HfSiO4 in I41/amd, Si on Hf's site next to a vacancy of O, charge +1, spin 1/2, about Cs symmetry; HSE06 hybrid DFT (remark: this charge is never the stable one); spin population summed over all Hf atoms 0.07 electrons; spin population summed over all O atoms 0.33 electrons; spin population summed over all Si atoms 0.60 electrons
HfO2 in Pca21, Ti on Hf's site, charge +1, spin 1/2, about C1 symmetry; DD-PBE0 on HSE06 geometries (remark: a lower, rearranged state exists; the electron may be partly the host's own); spin population summed over all Hf atoms -0.02 electrons; spin population summed over all O atoms 1.06 electrons; spin population summed over all Ti atoms -0.04 electrons
HfZrO4 in Pc, Si on Hf's site next to Ta on Hf's site, polar orthorhombic phase, Hf and Zr in alternate (001) planes, charge 0, spin 1/2, about C1 symmetry; r2SCAN on HSE06 geometries (remark: this charge is never the stable one); spin population summed over all Hf atoms 0.02 electrons; spin population summed over all O atoms 0.23 electrons; spin population summed over all Si atoms 0.00 electrons; spin population summed over all Ta atoms 0.62 electrons; spin population summed over all Zr atoms 0.13 electrons
MgO in Fm-3m, Hf on Mg's site, charge 0, spin 1, about C2h symmetry; DD-PBE0 on HSE06 geometries; spin population summed over all Hf atoms 1.17 electrons; spin population summed over all Mg atoms 0.25 electrons; spin population summed over all O atoms 0.58 electrons